Task: estimate the RPBE result for the C<sub>S</sub>–Cl<sub>S</sub> pair in molybdenite (moly disulfide) [P6<sub>3</sub>/mmc, hexagonal] (2H stacking, experimental cell dimensions, defect charge 0, trigonal C3v configuration).
Answer: interatomic distance d_C–Mo from the defect C, averaged over 3 adjacent Mo atoms 2.022 Å